crystal; symmetry; case; method; remark; result
IrCoNiAl3; Amm2, #38; neutral vacant cobalt site (Va(Co)), 24-atom cell, chemical potentials of the pure elements; HSE06; doubtful: it includes the strain energy of another functional's geometry; defect formation energy 1.43 eV
Pb3Sn2SSe4; I4/mmm, #139; (100) facet, 4.2 Å slab; optB88-vdW; -; computed minimum direct energy gap 1.452 eV
Mn3Ga2Al2; C2/m, #12; -; SevenNet-l3i5 (machine-learned potential); without LO-TO splitting; top zone-centre optical mode 346 1/cm
Sr2CaO3; Fddd, #70; sodium incorporated on the calcium sublattice (Na(Ca)), 1 out of 4; BLYP; -; "total magnetization of the cell 0.910 μ_B; maximum site-projected spin moment 0.114 μ_B"